Simulation summary

With DFT-r2SCAN, we obtain for a (001)-cut slab of BiNbZr<sub>3</sub> (about 11 Å thick (on the ordered crystal's own axes), with Sb for the outermost Bi) an electron work function of 4.03 eV.
Calculations on the Zn<sub>5</sub>Ag<sub>4</sub>Hf (110) surface (P4/mmm) (4.3 Å film) with DFT-HSE06 yield an electron work function of 4.19 eV.
Calculations on the (10-10) surface of Zr3PdAu2Zn3 (P-62m) (6.4 Å film) with DFT-r2SCAN yield an electron work function of 4.09 eV.
With SCAN+rVV10, we obtain for a neutral V<sub>Se</sub> center in a sheet of Ni<sub>5</sub>SiSe<sub>2</sub> (32-atom cell) (remark: doubtful) an electron work function of 4.97 eV.
Calculations on the Au<sub>2</sub>SrGe<sub>2</sub> (110) surface (P4/nmm) (6.7 Å film) with r²SCAN+SOC yield an electron work function of 3.96 eV.
With DFT-r2SCAN, we obtain for the Cu<sub>4</sub>Pt<sub>3</sub> (100) surface (C2/m) (10.4 Å film) an electron work function of 4.81 eV.
Calculations on the (001) surface of Mg5Pd6Sn (P2/m) (13.2 Å film) with DFT-PBEsol yield an electron work function of 4.20 eV.
Calculations on the Co<sub>4</sub>ZrP<sub>2</sub> (001) surface (P4<sub>2</sub>/mnm) (7.0 Å film) with DFT-r2SCAN (remark: doubtful) yield an electron work function of 4.28 eV.
Calculations on a 2D slab of SnWS<sub>4</sub> (C2/m) (2 layers) with SCAN+rVV10 yield an electron work function of 6.09 eV.
With DFT-HSE06, we obtain for the (11-20) surface of Hf2PtNiSi2 (R3m) (6.3 Å film) (remark: doubtful: the run may have ended in a false, metastable or unconverged electronic or spin state) an electron work function of 4.15 eV.
With SG4, we obtain for the (100) surface of Sc5HfN4 (C2/m) (13.4 Å film) an electron work function of 2.58 eV.
With DFT-PBEsol, we obtain for the SnAuBa (11-20) surface (P6<sub>3</sub>/mmc) (9.4 Å film) an electron work function of 3.58 eV.
With DFT-r2SCAN, we obtain for the GeSiCSn (100) surface (Pmm2) (9.0 Å film) an electron work function of 4.76 eV.
With DFT (LDA), we obtain for a (100)-cut slab of NiS<sub>2</sub> (about 9 Å thick, with Te for the outermost S) an electron work function of 4.49 eV.
With DFT-r2SCAN, we obtain for the ScS (11-20) surface (P6<sub>3</sub>/mmc) (9.0 Å film) an electron work function of 2.82 eV.
With DFT-HSE06, we obtain for the (110) surface of Ba4AuAg2 (C2/m) (13.8 Å film) an electron work function of 2.34 eV.